DFT results

[PBEsol on HSE06 geometries] wurtzite GaN in P63mc, Be on Ga's site next to Mg on Ga's site, charge -1, spin 1/2, about C1 symmetry, nucleus: Ga with 4 N at 1.94 to 1.96 Å, 3.44 Å from the atom with the most spin: atomic spin population (Voronoi partitioning) = -0.001 electrons
[r2SCAN+rVV10//rev-vdW-DF2] reaction Ti(CH3CH(CH3)O)4* → Ti(CH3CH(CH3)O)3* + CH3CH(CH3)O* on Si-terminated C54-TiSi2(111) precovered with 3.3 N(CH3)2 per nm², 1.82 nm² surface supercell (remark: the same calculation in rev-vdW-DF2 missed its lab check on clean surfaces' barriers; only an estimate, as no saddle converged): forward barrier Ea,fwd, referenced to the adsorbed reactant = 1.96 eV, ETS − E(gas-phase reactant) = 1.08 eV
[HSE] wurtzite aluminium nitride in P6₃mc, complex of a carbon dopant on a nitrogen site and a magnesium dopant on an aluminum site, charge +1, spin 1/2, about C1 symmetry, nucleus: C with 1 N at 1.59 Å, 3 Al at 1.93 to 2.25 Å and 1 Mg at 2.37 Å, part of the defect and with the most spin (remark: this charge is never the stable one): carbon-13 contact hyperfine coupling = 63.6 MHz, ¹³C anisotropic hyperfine parameter b (A∥ = a + 2b) = 61.4 MHz, atomic spin population (Voronoi partitioning) = 0.661 electrons, net s-electron spin within the atom's projector augmented-wave sphere = 0.021 electrons, p-orbital spin population in the atom's PAW sphere = 0.334 electrons
[r2SCAN on HSE06 geometries] zinc-blende GeSi, cobalt dopant on a silicon site, an ordered alloy, charge 0, spin 1/2, about C3v symmetry, nucleus: Co with 4 Ge at 2.35 to 2.40 Å, part of the defect and with the most spin (remark: not checked against measurements; may be spin-contaminated): quadrupolar coupling constant CQ of ⁵⁹Co = -53.7 MHz
[HSE] Al on N's site in a stack of amorphous ZrO2 between TiN(001) electrodes with 5.2 more O per nm², 1.8 Å from the electrode's outer plane at interface 1, at a site bonded to 5 Ti, 8.6×10¹³ per cm² (remark: one site in one model; the defect moves or rebonds away from this site; includes another atom's leaving its site; includes a wider rearrangement of the stack; only its sign was checked against measurements): change in electron barrier height, ΔΦB,n (positive = higher EWF) = -0.97 eV
[HSE] monoclinic gallium sesquioxide, complex of a germanium dopant on a gallium site and a titanium dopant on a gallium site, charge +1, spin 1/2, on the Ga site with 4 O at a mean 1.84 Å and the Ga site with 6 O at a mean 2.00 Å, about C1 symmetry, nucleus: O with 2 Ga at 1.82 to 1.94 Å and 1 Ti at 2.00 Å, 2.0 Å from the atom with the most spin: ¹⁷O A-tensor eigenvalue of smallest magnitude = 0.64 MHz, principal component of A(¹⁷O) with the second-largest magnitude = 6.55 MHz, ¹⁷O HFC principal value Aii (greatest in magnitude) = 8.44 MHz, core-polarisation term of the isotropic ¹⁷O HFCC = -0.13 MHz
[TASK] Si on Hf's site near the interface of orthorhombic Hf0.5Zr0.5O2(100) on amorphous SiO2, 6.3 Å into the orthorhombic Hf0.5Zr0.5O2 from interface 1, at a site bonded to 7 O (remark: one site in one model; the same calculation in HSE06 missed its lab check): ε(0/-2) − E_VBM (orthorhombic Hf₀.₅Zr₀.₅O₂) = 4.89 eV
[HSE06 ΔSCF on r2SCAN geometries] non-crystalline In–Ga–Zn oxide with [In]:[Ga]:[Zn] = 2:1:3, O atom (neighbours Zn at 1.94 Å (which has 4 O), Zn at 2.00 Å (4 O), In at 2.14 Å (5 O), Zn at 2.18 Å (4 O); 2.32 Å from the defect) at an O vacancy holding two H (charge 0; as two H on metals; the missing O was bonded to 3 In and 1 Zn; nearest metals In at 2.0 Å, Zn at 2.3 Å, In at 2.5 Å, In at 2.5 Å and Zn at 2.6 Å) (remark: not checked against measurements; a learned potential made the glass): O 1s chemical shift in binding energy, referenced to the average of all O sites in the defect-free film = -0.43 eV
[DD-r2SCAN] antiferrodistortive strontium titanium trioxide, zinc dopant on a titanium site, overall spin moment 1 μB when the defect charge is -1, 0 μB when it is -2 (remark: one charge is never the lowest (negative U); depends on the cell's size; may include a distortion of the host itself; from an extrapolated curve; such values missed their lab check): ΔE_rel at q = -1, initial geometry q = -2 = 1.15 eV, mean number of phonons emitted (Huang–Rhys factor) on relaxing in charge state -1 from the charge -2 geometry = 37
[DD-PBE0 on HSE06 geometries] θ-aluminum(III) oxide in C2/m, complex of a hafnium dopant on an aluminum site and a missing oxygen atom, charge 0, spin 1/2, on the Al site with 6 O at a mean 1.93 Å and the O site with 3 Al at a mean 1.79 Å, about Cs symmetry, nucleus: O with 3 Al at 1.79 to 2.03 Å and 1 Hf at 2.15 Å, 2.15 Å from the atom with the most spin, mean of 2 alike: ¹⁷O Fermi contact term = -0.76 MHz, axial component of the ¹⁷O hyperfine tensor, (A∥ − A_iso)/2 = -2.19 MHz, oxygen-17 quadrupole coupling constant (QCC) = -1.32 MHz, atomic spin population (Voronoi partitioning) = 0.029 electrons
[r2SCAN+rVV10//rev-vdW-DF2] Al(iPr-amd)(CH₃)₂ on the Al-terminated Ni₂Al₃(10-11) surface, iPr-amd: N,N'-diisopropylacetamidinate (remark: the same calculation in rev-vdW-DF2 missed its lab check; some starts fell apart, so it may be short-lived): adsorption energy (negative values indicate binding) = -1.86 eV, formation energy ΔEf with respect to solid aluminum and gaseous CH₄, NH₃ and H₂ = 5.79 eV
[HSE] Al₇BN₈ in Cm, platinum in an interstitial position, ordered alloy (remark: a lower state may be missing; this method missed its lab check on levels): ZPL energy for electron capture by the +1 charge state = 3.71 eV, reorganisation energy λ for electron capture by a centre of charge +1 = 0.87 eV, mean phonon energy ħω for electron capture at q = +1 = 81 meV, lower bound on the Huang–Rhys factor S for electron capture in charge state +1 = 10.8, classical barrier for nonradiative electron capture in the +1 charge state = 2.31 eV, vertical emission energy for radiative electron capture by the +1 state = 2.84 eV
[transition-state theory on PBEsol with r2SCAN+rVV10's prefactor] P/Al(110) (single adatom) (remark: the same calculation in r2SCAN+rVV10 missed its lab check on barriers): Γ_hop per path in the easiest direction at 25 °C = 0.39 s⁻¹, Γ_hop per path in the easiest direction at 100 °C = 140 s⁻¹, Γ_hop per path in the easiest direction at 250 °C = 110000 s⁻¹, Γ_hop per path in the easiest direction at 400 °C = 4.2e+06 s⁻¹
[HSE] C in Fd-3m, B on C's site next to N on C's site, charge -1, spin 1/2, about Cs symmetry, nucleus: C with 3 C at 1.48 Å, with the most spin: smallest-magnitude principal value of the ¹³C hyperfine tensor = 139 MHz, ¹³C hyperfine principal value A2 (intermediate in magnitude) = 139 MHz, largest-magnitude principal component of the carbon-13 HFC tensor = 325 MHz, core-polarization contribution to the ¹³C isotropic hyperfine coupling constant = -74.0 MHz
[r²SCAN] cubic indium monophosphide in F-43m, complex of a nitrogen dopant on a phosphorus site and a missing phosphorus atom, in the q = -1 charge state (remark: such values missed their lab check, which had only other elements; one k-point can split like atoms by about 0.3 eV): P 2p BE shift vs. defect-free bulk in the initial-state approximation (single atom 3.3 Å from the defect centre, higher-valued of 2 environments at this distance) = -0.07 eV, initial-state shift in P 2p core-electron binding energy (ΔCEBE) from its perfect-crystal value, for a single atom 3.5 Å from the defect center = -0.34 eV, initial-state shift in P 2p core-electron binding energy (ΔCEBE) from its perfect-crystal value, for a single atom 3.6 Å from the defect center = -0.38 eV, initial-state EB(defective) − EB(pristine) for In 3d, averaged over 2 atoms 4.1 Å from the defect center = -0.02 eV, initial-state shift in In 3d core-electron binding energy (ΔCEBE) from its perfect-crystal value, for a single atom 4.5 Å from the defect center = -0.35 eV, initial-state shift in P 2p core-electron binding energy (ΔCEBE) from its perfect-crystal value, for a single atom 4.6 Å from the defect center = -0.22 eV
[GGA-PBEsol] elemental tantalum in Im-3m, Mo randomly substituted for Ta, c = 12.0/100 per lattice site: Fermi-level DOS per atom = 1.1 states/(eV atom)